DFT (LDA) predicts that monoclinic Au$_{2}$Pd$_{6}$Mn (C2/m, No. 12) has a density of states within about 0.2 eV of the Fermi energy of 0.910 states/eV per atom, a spin polarisation in the vicinity of the Fermi level of 5.26 % and a largest single-site spin moment (m$_{max}$) of 3.814 μB.

DFT (LDA) predicts that orthorhombic RuCr$_{3}$Mn$_{2}$Ta$_{2}$ (Pmmm, No. 47) (remark: doubtful) has a magnetization M of 0.25 μB per atom.